Calculated properties

formula & space group & functional & result & experiment \\
\hline
barium silicide (BaSi3) & C2/m & r2SCAN+rVV10 & density 3.78 g/cm³; energy above competing phases 178 meV/atom; cohesive energy 4.34 eV/atom & - \\
AlSBr & Pca21 & r2SCAN+rVV10 & volume 26.3 Å³/atom & - \\
lithium manganese copper germanide (LiMnCuGe2) & P4/nmm & r2SCAN & volume 16.8 Å³/atom & - \\
KNa2BN2 & I4/mmm & r2SCAN & electronic permittivity by r2SCAN 3.00 & - \\
NbPSe & Immm & r2SCAN & resistivity at 300 K 56.4 μΩ cm & - \\
Zn2P2Se6 & P-31m & r2SCAN & electronic permittivity by r2SCAN 7.66 & - \\
MgBe2As2 & P-3m1 & HSE06 & calculated least direct gap 3.19 eV; density 4.04 g/cm³ & - \\
calcium aluminum silicide (CaAlSi) & P63/mmc & anisotropic Eliashberg theory in PBEsol & superconducting temperature by anisotropic Eliashberg theory 4.1 K & CaAlSi (phase not stated): superconducting temperature 8 K \\